Crystal	Symmetry	Case	Functional	Remark	Result	lab value
O5Ta2	Pmmn	(100) slab, 9.7 Å film	r²SCAN	doubtful: it includes the strain energy of another functional's geometry	surface energy 0.93 J/m2	-
HPSr2	P3m1	(11-20) slab, 6.6 Å film	PBE	-	electron affinity 2.11 eV	-
AlCu	P4/mmm	(110) slab, 15.8 Å film	PBEsol	-	surface energy 1.27 J/m2	-
MoTi	Cmme	(010) slab, 4.5 Å film	PET-OMat-S (machine-learned potential)	-	surface energy 2.09 J/m2	-
α-Cl3Ti	-	atomically thin sheet, 1 layer	r2SCAN+rVV10	-	ionization potential 5.57 eV	-
Cl4Cs2InLi	P4mm	sulfur substituting for chlorine (S_{Cl}) (next to 1 Li), 1 in 16	r2SCAN0	doubtful	calculated widest gap near the Fermi level 2.775 eV	-
zinc blende CdTe	-	-	LDA	-	calculated band gap 0.49 eV	band gap 1.56 eV (0 K)
Hf3S8Ti	P2/m	atomically thin sheet, 1 layer	PET-MAD-S 1.6+D3(BJ) (machine-learned potential)	-	formation energy -1.73 eV/atom	-
Ge2Ti	Immm	(010) slab, 3.5 Å film	r²SCAN	-	work function 4.83 eV	-
GaAlB2N4	P3m1	neutral Al-on-B antisite (4-fold site), 32-atom cell	HSE06@PBE	-	calculated widest gap near the Fermi level 4.796 eV; calculated gap between filled and empty levels 4.796 eV	-
HfSe2Te2Zr	P2/m	atomically thin sheet, 4 layers	PBE	-	work function 4.93 eV	-
layered hexagonal AlN	P63/mmc	-	PBEsol	-	lattice constant a 3.302 Å; lattice constant c 4.140 Å	-